We ran a calculation of effective masses (r2SCAN on HSE06's structure, without spin-orbit coupling) on YSnSbO$_6$ (P4$_2$nm) and found that its distance from the holes' edge to the other spin's is 0.00 eV.
We ran r2SCAN+rVV10 on PrO(NO$_3$) (Pcca) and found that its volume is 12.4 Å³/atom.
When CsAs4O6Cl (P6/mmm) is calculated with G0W0 with the Bethe-Salpeter equation (from r2SCAN) (remark: estimated for the indirect exciton, with the direct one at 5.14 eV), the theoretical optical gap by G0W0 and the Bethe-Salpeter equation is 5.05 eV.
When MoAs$_2$Te$_2$ (P3m1) is calculated with r²SCAN, the net magnetic moment is 0.00 μB/atom.